Compound, Symmetry, Method, Result
TaMoS2Se2, P-6m2, DFT (r2SCAN), DOS within ~0.2 eV of E_F 0.466 states/eV per atom
NiAs-type titanium monoselenide, -, DFT-PBE, DOS within ~0.2 eV of E_F 0.647 states/eV per atom; mean carrier speed at the Fermi energy 2.546 10⁵ m/s